Simulation summary

| Formula | Theory | Remark | Reaction energy (each species adsorbed separately) [eV] |
|---|---|---|---|
| elementary step NH2NH* + * → NH2N* + H* on Ru(0001) | optB88-vdW//rev-vdW-DF2 | not checked against measurements | -0.12 |
| reaction H2O* + O* → 2 OH* on Si-terminated PtSi(011) (axes b < a < c) | optB88-vdW//rev-vdW-DF2 | not checked against measurements; the surface itself rearranges | -1.97 |